[r²SCAN] orthorhombic AsHNa2 (Cmcm): net magnetization = 0.00 μB per atom
[r2SCAN+rVV10] LuNbN2 (P63/mmc): net magnetization = 0.00 μB per atom
[r²SCAN] orthorhombic KNaS (Pnma): net magnetization = 0.00 μB per atom
[r2SCAN+rVV10] rhombohedral Na3O3PSe (R3c): net magnetization = 0.00 μB per atom
[r2SCAN+rVV10] triclinic ordered In0.5Ga0.5S (P-1): net magnetization = 0.00 μB per atom
[r²SCAN] hexagonal B6CaSc2 (P6/mmm): net magnetization = 0.00 μB per atom
[r2SCAN+rVV10] tetragonal CaCdSb2 (P4/nmm): net magnetization = 0.00 μB per atom
[r²SCAN] rhombohedral AgF6K2Tl (R3): net magnetization = 0.00 μB per atom